Simulation summary

Si dangling bond (backed by two Si and one O) near the interface of SiO2 on Si(001) (model 3), 0.7 Å into the Si from interface 2, total charge 0, reaction: Si• + H2 → Si-H + H by HISS (remark: one path at one site in one model; the released atom ends up bonded, not free; the same calculation in HSE06 missed its lab check) => forward barrier height 0.62 eV, back-reaction barrier, Eb,rev 0.63 eV, energy of reaction (final minus initial state) -0.01 eV
regular Ga-O bond near the interface of Al2O3 on GaN(0001), 0.1 Å into the amorphous Al2O3 from interface 1, the Ga face, (0001), of GaN against Al2O3, total charge 0, reaction: Ga-O + H2 → Ga-H + H-O by DFT (r2SCAN) (remark: one path at one site in one model; not checked against measurements) => forward barrier height 0.87 eV, back-reaction barrier, Eb,rev 0.24 eV, energy of reaction (final minus initial state) 0.63 eV
near-interface trivalent silicon (two N back bonds, one O back bond), Si₂N₂O on Si(001), 3.4 Å into the amorphous Si2N2O from interface 2, total charge 0, reaction: Si• + H2 → Si-H + H by HISS (remark: one path at one site in one model; the released atom ends up bonded, not free; an end point may not be fully relaxed; not checked against measurements) => forward barrier height 0.80 eV
SiO₂ on Si₀.₇₅Ge₀.₂₅(001) with the in-plane lattice parameter of the Si₀.₇₅Ge₀.₂₅ fixed to that of Si, Si dangling bond (backed by two Si and one Ge, a model of the Pb1 centre) near the interface, 1.0 Å into the Si0.75Ge0.25 from interface 1, total charge +1, reaction: Si-H + H in a bond of the channel → bare Si + H2 by DFT (r2SCAN) (remark: one path at one site in one model; an end point may not be fully relaxed; the reactants have a lower arrangement; the same calculation in HSE06 missed its lab check) => forward barrier height 0.69 eV, energy of reaction (final minus initial state) 0.16 eV